* BN in P63mc, wurtzite structure, in tension along [2-1-10], other stresses relaxed: PBEsol σ_true (tension, ε = 15%) 85.0 GPa